## short-circuited bottom SrRuO₃(001) (SrO-terminated) / tetragonal P4mm PbTiO₃(001) / top Pt(001) capacitor, 17 cation planes thick, ending in TiO2, cubic perovskite SrRuO3 and fcc Pt strained to fit the film, abrupt single-domain model, polarized away from the top interface, reached by spontaneous reversal from the opposite polarity
r2SCAN+rVV10 results
remark: not checked against measurements
out-of-plane strain ε_33 at the film's midplane (reference: bulk at the same in-plane lattice): -2.2 %
average out-of-plane polar displacement of cations relative to anions in the bulk: 0.41 Å

## cubic ZnTe, O-on-Te substitution, neutral, O relaxed off the site, 1e20 defects/cm³
r2SCAN + T-matrix and Boltzmann transport results
remark: this method missed its lab check
lattice thermal conductivity κ_L at 300 K in the mass-only approximation for defect scattering: 14.8 W/m-K
LTC at 300 K with the defect modelled solely by changes in interatomic force constants: 7.73 W/m-K

## a-Nb₂O₅, one N2 molecule, at one cell's lowest site, centred 2.77 Å from the nearest atom of the undisturbed glass, closest contact N to O 2.78 Å, at rest
r2SCAN+rVV10 results
remark: a learned potential made the glass
net charge of the molecule from Bader analysis: -0.02 e
intramolecular bond distance: 1.113 Å
largest shift in position of a host atom: 0.06 Å
E_strain (glass): 0.02 eV

## MoP (P6̄m2), isolated 1.11 nm thick (0001) slab, 7 atomic layers, both faces Mo-terminated, with 5.5 Cl atoms/nm² adsorbed in an ordered layer on the top face, 300 K, current along [1-100]
PBEsol + non-self-consistent spin-orbit coupling on rescaled r2SCAN geometries results
remark: not checked against measurements; the adsorbed atoms are so close that they probably repel and overlap
ballistic Landauer conductance per width: 9.70 G₀/nm
ballistic conductance normalised to cross-sectional area: 0.680 ×10¹⁵ S/m²
ballistic conductance per unit area relative to bulk: 1.10
ratio of electrical conductivity to that of the bulk for a common constant relaxation time: 0.498
ballistic conductance normalized to the clean-film value in the same crystallographic direction: 0.992

## elementary step AlH(CH₃)Cl* + * → AlHCl* + CH₃* on Al-terminated Ni₂Al₃(101̄1)
harmonic transition-state theory on optB88-vdW//rev-vdW-DF2 results
remark: the same calculation in rev-vdW-DF2 missed its lab check on barriers
log10 of the rate constant of the forward reaction in s⁻¹ at 200 °C: 3.7
log10 of the rate constant of the forward reaction in s⁻¹ at 300 °C: 5.2
log10 of the rate constant of the forward reaction in s⁻¹ at 400 °C: 6.3
base-10 logarithm of the per-site reverse rate constant in s⁻¹ at 300 °C and unit coverages: 5.7
reactive sticking coefficient at 300 °C (log10): 0.0

## gaseous Co(C13H15)2 (C13H15 has SMILES CC(C)(C)[c-]1ccc2ccccc21), from the crystal with space group P21/c, 2 formula units per primitive cell
rev-vdW-DF2 results
molecular dipole moment: 0.00 D

## a-In-Ga-O (cation ratio In:Ga = 2:1), O atom (neighbours In at 2.06 Å (which has 4 O), In at 2.06 Å (5 O), In at 2.12 Å (6 O)), defect-free, quenched sample 7, 1 eV broadening, energy scale calibrated to ZnO's measured peak
r2SCAN with half a core hole results
remark: such values missed their lab check; a learned potential made the glass
E_onset (O K-edge, σ = 0.25 Mb): 531.15 eV
spectral centroid E_c of the oxygen K-edge absorption in the range 528 to 548 eV: 538.56 eV
O K-edge XANES peak energy (peak 1 of 4): 532.8 eV
O K-edge NEXAFS peak energy (2nd peak out of 4): 535.3 eV
energy position of peak 3 of 4 in the O K-edge absorption spectrum: 537.8 eV
position of the 4th of 4 absorption peaks at the O K edge: 545.6 eV

## OH-terminated a-Ta₂O₅ with 4.7 HCl/nm² adsorbed (rearranged structure), 1.27 nm² cell
r2SCAN+rVV10 results
remark: a rebuilt layer, which a real surface needn't reach; from a provisional projection; one patch of a glass that a learned potential made; the starting surface has a lower form
⟨ICOHP⟩ of H–O bonds, added H bound to 1 O: -8.91 eV
mean H-O bond order (ICOBI) for added H bonded to 1 O: 0.71

## bilayer of GaSe-type Ga2SSe (S-Ga-Ga-Se from the bottom) on PtSe2 in AbC BccB stacking, sites lettered from the bottom, anions in capitals, strained to a common lattice
optB86b-vdW results
remark: not checked against measurements
valence band maximum with respect to the top-surface vacuum level: -5.417 eV
CBM energy referenced to the top-surface vacuum level: -4.146 eV

## Si vacancy near the SiO₂/Si₀.₇₅Ge₀.₂₅(110) interface (Si₀.₇₅Ge₀.₂₅ strained to Si), 8.7 Å into the Si0.75Ge0.25 from interface 1, at a site bonded to 4 Si
HSE06 hybrid DFT results
remark: one site in one model; one charge is only metastable; a nearby site is lower; a lower state of another sort isn't counted; not converged with the cell's size; this method missed its lab check
thermodynamic charge transition level ε(+2/+1) referenced to the Si₀.₇₅Ge₀.₂₅ valence band maximum: -0.35 eV
thermodynamic transition level (+2/+1), energy below the conduction band edge of Si₀.₇₅Ge₀.₂₅: 1.24 eV
ε(+2/+1) − E_VBM, a-SiO₂: 3.48 eV
thermodynamic transition level (+2/+1), energy below the conduction band minimum of amorphous SiO₂: 3.99 eV
thermodynamic charge transition level ε(+1/0) referenced to the Si₀.₇₅Ge₀.₂₅ valence band maximum: -0.25 eV
thermodynamic transition level (+1/0), energy below the conduction band edge of Si₀.₇₅Ge₀.₂₅: 1.15 eV

## Zn on Cu's site in amorphous Cu50Zr50, mean over sites
RPBE on r2SCAN geometries results
remark: not checked against measurements; a learned potential made the glass; only 1 site gave a value; sites were chosen for an easy hop of the host's atom
E_bind to an adjacent Cu vacancy (> 0 for attraction): 0.02 eV

## Si vacancy near the interface of an Al₂O₃ layer on 4H-SiC(0001), 4.0 Å into the 4H-SiC from interface 2, the C face, (000-1), of 4H-SiC against Al2O3, at a site bonded to 4 C
HSE06 hybrid DFT results
remark: one site in one model; one charge is only metastable; the defect moves or rebonds away from this site; includes a wider rearrangement of the stack; involves a charge that breaks a bond of the interface's own; not converged with the cell's size; a broken-symmetry spin state; this method missed its lab check
Fermi level above the 4H-SiC VBM at which charge states -1 and -2 have equal formation energy: -0.24 eV
ε(-1/-2) relative to the conduction band minimum of 4H-SiC, measured downward: 3.38 eV
ε(-1/-2) − E_VBM, a-Al₂O₃: 2.29 eV
thermodynamic transition level (-1/-2), energy below the conduction band minimum of amorphous Al₂O₃: 3.15 eV

## bare Ru(0001), band of the symmetric C-H stretch of CH3 bonded to Al (one mode per cell) at the reacting site before the step AlMe2* → AlMe* + Me* (earlier: AlMe3 monomer dissociates at its bond to Me), 1.0 nm² cell
DFT (PBEsol) results
remark: such values missed their lab check in r2SCAN+rVV10; one Me had left the Al atom beforehand, which the equation doesn't show; other bonds also changed, which the equation doesn't show
vibrational frequency in the harmonic approximation: 2945 1/cm

## H scission from adsorbed tmeda to give CH₃N(CH₂)CH₂CH₂N(CH₃)CH₃* and H* on Co/Si-terminated CoSi₂(110), tmeda: tetramethylethylenediamine
RPBE//rev-vdW-DF2 results
transition-state energy referenced to the vapor-phase reactant: 1.03 eV

## Sc at the bcc-Mo Σ17 (530)[001] symmetric tilt grain boundary, substituting for Mo 0.5 Å from the boundary plane, one solute atom per 0.87 nm²
r2SCAN meta-GGA results
remark: this method missed its lab check
solute binding energy relative to a substitutional site in bulk Mo, negative if bound: 0.29 eV

## wurtzite GaN, Ge-on-Ga substitution neighboring a vacancy on the Ga sublattice, net spin 1 μB at charge -1 and 0 μB at charge -2
r2SCAN + one-dimensional multiphonon theory with HSE06 coupling results
remark: from an extrapolated curve; other routes probably dominate; such values missed their lab check badly, and real capture can be far faster
hole capture cross section by direct multiphonon emission at 300 K for the defect in charge state -2: 1.9e-20 cm²

## amorphous InGaZnO4 with 6.9 OH per nm², band of the skeletal bend at Si bonded to Cl, two O and Si (mixed with the symmetric Si-Cl stretch of Cl bonded to Si; one mode per cell) at the reacting site after the step O-Si(SiCl3)Cl2* + H2O → O-Si(SiCl3)Cl(OH)* + HCl (earlier: Si2Cl6 binds at O-H and loses Cl as HCl; SiCl3 = trichlorosilyl), 1.2 nm² cell
DFT (PBEsol) results
remark: not checked against measurements; one small patch, and a learned potential made the glass; another conformer than in r2SCAN+rVV10; the product may have lower forms; rough, from few k-points
in-plane infrared intensity I_x + I_y per cell: 99 km/mol

## hydroxylated rutile SnO₂(110) with 4.7 terminal OH and 4.7 bridging OH per nm², reaction O-H* + InMe3 → O-InMe2* + CH4 (first ligand exchange), 1.29 nm² cell
transition-state theory on r2SCAN+rVV10 results
remark: this method missed its lab check on barriers; other bonds change too; sensitive to the slab's thickness
log₁₀ of the rate of crossing the barrier from the gas, per free site, in s⁻¹, at p = 1 Torr and T = 400 °C: 4.2
log10 k_ads→TS (k in s⁻¹) at 100 °C: 9.5
log10 k_ads→TS (k in s⁻¹) at 200 °C: 9.8
log10 k_ads→TS (k in s⁻¹) at 300 °C: 10.0
log10 k_ads→TS (k in s⁻¹) at 400 °C: 10.2

## wurtzite AlN, Fe-on-Al substitution, charge +1, spin 2, about C3v symmetry, nucleus: Al with 4 N at 1.87 to 1.90 Å, 3.14 Å from the atom with the most spin, mean of 6 alike
HSE06 hybrid DFT results
remark: the isotropic part lacks core polarization
smallest-magnitude principal value of the ²⁷Al hyperfine tensor: 3.06 MHz
intermediate-magnitude principal value of the ²⁷Al hyperfine tensor: 3.49 MHz
principal ²⁷Al hyperfine coupling of largest magnitude: 5.85 MHz

## amorphous In-Ga oxide (In:Ga = 3:1), In atom (neighbours O at 2.13, 2.16, 2.19, 2.21 and 2.28 Å; H at 1.97 Å; nearest metal In at 3.23 Å; 1.97 Å from the defect) at an O vacancy holding one H (charge +1; as H on metal; the missing O was bonded to 4 In; nearest metals In at 2.2 Å, In at 2.3 Å, In at 2.3 Å, In at 2.4 Å and In at 3.6 Å)
HSE06 ΔSCF on r2SCAN geometries results
remark: not checked against measurements; a learned potential made the glass; without the cell's charged background, about 0.2 eV higher per unit of positive charge
indium 3d core-level binding energy minus its mean value in the film without defects: 0.26 eV

## monoclinic HfO2 (P21/c), C on O's site next to Zr on Hf's site, charge +1, spin 1/2, on the O site with 3 Hf at a mean 2.08 Å, about C1 symmetry, nucleus: Hf with 7 O at 2.04 to 2.24 Å, 3.14 Å from the atom with the most spin
DD-PBE0 on HSE06 geometries results
∫(ρ↑ − ρ↓) dV over the atom's Voronoi cell: 0.010 electrons

## gaseous Ti(N(CH3)2)(NH2NH)Cl2
ωB97X-D3(BJ) results
molecular dipole moment: 4.71 D

## 4H-SiC (P63mc), Mg on Si's site next to P on C's site, 4H polytype, charge 0, spin 1/2, on the quasi-cubic site of C and the quasi-cubic site of Si, about Cs symmetry, nucleus: Si with 3 C at 1.86 to 1.88 Å and 1 P at 2.15 Å, 5.21 Å from the atom with the most spin
PBEsol on HSE06 geometries results
remark: the isotropic part lacks core polarization
Si-29 contact hyperfine constant: -2.99 MHz
anisotropic HF interaction constant b for ²⁹Si (defined by A∥ = a + 2b): -2.13 MHz

## Si-site P complexed with H in the vicinity of the Si(001)–HfO₂ interface, 8.5 Å into the Si from interface 1, the upper (001) face of Si against HfO2
r2SCAN meta-GGA results
remark: one site in one model; a metastable level in HSE06; the passivant doesn't stay bonded at the defect; the same calculation in HSE06 missed its lab check
(+2/+1) charge transition level above the Si VBM: 0.06 eV
(+1/0) charge transition level above the Si VBM: 0.02 eV